Calculated properties

crystal & symmetry & case & functional & remark & result \\
\hline
Ba$_{3}$Sr$_{2}$Pt & #71 & - & DFT-r2SCAN & - & formation energy -0.4 eV/atom \\
Zr$_{3}$O & #182 & point defect Nb$_{Zr}$, 1 in 18 & r²SCAN+SOC & doubtful: it includes the strain energy of another functional's geometry & substitution energy 0.8 eV \\
(101) TlInF$_{3}$ surface & #139 & 12.7 Å film & DFT-PBEsol & doubtful & work function 4.4 eV \\
(0001) ZrTi$_{6}$Ge$_{4}$ surface & #166 & 7.0 Å film & DFT-r2SCAN & - & work function 4.6 eV \\
NbCrB$_{8}$ & #12 & - & DFT-r2SCAN & - & transverse speed of sound in a polycrystal 6.854 km/s; elastic Debye temperature 1110 K \\
Ba$_{4}$SrGaAl$_{5}$ & #187 & neutral point defect V$_{Al}$ (3-fold site), 33-atom cell, from the pure elements & DFT-PBEsol & - & formation energy 1.1 eV \\
Cs2AsBr5 & I4mm & neutral Br vacancy (site 1 of 2), 32-atom cell & DFT-r2SCAN & - & mean outward shift of the defect site's first shell of neighbours 0.008 Å; largest shift of a host atom 0.094 Å \\
Cu3PSe4 & I-42m & Ge substituting for P, 1 in 4 & DFT-r2SCAN & - & substitution energy -0.9 eV \\
ordered MgBr$_{0.5}$I$_{1.5}$ & #6 & - & DFT (LDA) & - & hole mass (harmonic mean over directions) 0.659 m_e; shear modulus (Hill average) 12.35 GPa; Young's modulus (Hill average) 31.17 GPa; Poisson's ratio (Hill average) 0.262 \\
(001) InRhO$_{3}$ perovskite surface & - & 7.9 Å film & HSE03 & - & electron affinity 4.2 eV \\
L12 CrPt$_{3}$ & - & point defect Ir$_{Cr}$, 1 in 8 & DFT-r2SCAN & doubtful & substitution energy 1.9 eV \\
Hf$_{4}$ZnN$_{2}$ & #11 & neutral point defect Hf$_{Zn}$, 28-atom cell, from the pure elements & DFT-r2SCAN & - & formation energy 3.2 eV \\
(010) Ti$_{3}$Pt$_{2}$NiSi$_{3}$ surface & #44 & 12.2 Å film & r²SCAN+rVV10 & - & surface energy 2.5 J/m2 \\
Cs2CaCd2S4 & C2/m & neutral Cu interstitial, 36-atom cell & DFT-HSE06 & - & calculated widest gap near the Fermi level 2.244 eV; calculated gap between filled and empty levels 0.000 eV \\
Ba2Ag4Ga3Al & C222 & - & DFT-PBEsol & - & density of states within about 0.4 eV of the Fermi level 0.599 states/eV per atom \\
BeCdZn$_{2}$S$_{4}$ & #160 & point defect Sb$_{S}$ (next to 1 Be and 3 Zn), 1 in 16 & r²SCANh & doubtful: a missing or small moment may come from starting with too little spin, or none & calculated widest gap near the Fermi level 1.398 eV; calculated gap between filled and empty levels 0.000 eV; net spin moment of the cell 0.000 μB; largest spin moment on one atom 0.000 μB \\
Ba$_{3}$Mg$_{2}$Al$_{7}$ & #12 & neutral point defect H$_{i}$, 36-atom cell & DFT-r2SCAN & - & density of states within about 0.4 eV of the Fermi level 0.407 states/eV per atom \\
Pt5Se8Te2 & P3m1 & neutral Se vacancy (site 8 of 8), 45-atom cell & r²SCAN+D3(BJ) & - & density of states within about 0.4 eV of the Fermi level 0.283 states/eV per atom \\
NbPt$_{7}$ & #12 & neutral point defect Nb$_{Pt}$ (next to 12 Pt), 32-atom cell & OFR2 & - & density of states within about 0.4 eV of the Fermi level 0.715 states/eV per atom \\
(100) Zr$_{2}$TaGe$_{2}$ surface & #127 & 6.9 Å film & DFT-r2SCAN & - & work function 3.8 eV \\
Cu2TeBr6 & R-3 & - & rVV10 & - & formation energy -0.6 eV/atom \\
BaAl$_{4}$S$_{7}$ & #31 & point defect P$_{S}$ (site 3 of 4), 1 in 14 & LDA+SOC & - & net spin moment of the cell 1.004 μB; largest spin moment on one atom 0.300 μB; largest orbital moment on one atom, in size 0.003 μB \\
YZn2Ga2 & I4/mmm & La substituting for Y, 20% La & DFT-r2SCAN & doubtful: differences from other cells or methods may come from unequal k-meshes, smearings or other settings & density of states within about 0.4 eV of the Fermi level 0.259 states/eV per atom \\
Ga$_{4}$BP$_{5}$ & #160 & - & r²SCAN+SOC & - & calculated smallest direct gap 0.868 eV \\
SrLa$_{4}$Se$_{5}$ & #139 & - & DFT-HSE06 & doubtful: it includes the strain energy of another functional's geometry & formation energy -2.2 eV/atom \\
Mo₂SSeTe₂ & C2/m, monoclinic & ultrathin sheet, layer count 1 & DFT-r2SCAN & doubtful: it includes the strain energy of another functional's geometry & formation energy -0.5 eV/atom \\
CaLaPTe & #160 & neutral point defect V$_{La}$, 28-atom cell & DD-r²SCANH & doubtful: the k-mesh, or the interpolation on it, may be too coarse & net spin moment of the cell 3 μB \\
alpha-zirconium diiodide & - & nanosheet, 1 layer & r²SCAN+D3(BJ) & - & hole mass (harmonic mean over directions) 1.089 m_e \\
Ni5Si & Cmmm & neutral Ni vacancy (site 2 of 3), 36-atom cell & DFT-HSE06 & - & density of states within about 0.4 eV of the Fermi level 0.251 states/eV per atom; spin polarisation near the Fermi level 3.38 %; largest spin moment on one atom 0.797 μB \\
Li & Immm & - & DFT (LDA) & - & density of states within about 0.4 eV of the Fermi level 0.475 states/eV per atom \\
CaSc4Ni5 & P4/mmm & (110) surface, 4.5 Å film & DFT-PBEsol & - & surface energy 1.2 J/m2 \\
Co$_{5}$Ni$_{2}$ & - & thin film exposing the (001) face, about 11 Å thick ({210} on the underlying cubic axes), with Fe for the outermost Co & DFT-HSE06 & doubtful: the run may have ended in a false, metastable or unconverged electronic or spin state & density of states within about 0.2 eV of the Fermi level 0.216 states/eV per atom; spin polarisation near the Fermi level -11.05 %; largest spin moment on one atom 3.449 μB \\